First-principles data

Calculations on one impact of a neutral 25 eV Ar atom on β-Si3N4(0001) with 6.0 NH2 and 6.0 NH per nm², after 4.0 exchanges per nm² of NH2 for Cl (incident along the normal, aimed at a point 0.1 Å from the highest Si atom, on a line that passes 0.53 Å from H 0.8 Å above the top and 0.93 Å from N at the top, slab at 0 K) with r2SCAN molecular dynamics (remark: the total energy wasn't well conserved; one trajectory, not a mean) yield a max. recoil energy (target Si atoms) of 1.47 eV, a max. recoil energy (target N atoms) of 6.07 eV, a max. recoil energy (target H atoms) of 2.16 eV and a max. recoil energy (target Cl atoms) of 0.63 eV.